First-principles data

r²SCAN gives Heusler Rh₂TiSn a centre of the filled Rh d states of -3.27 eV.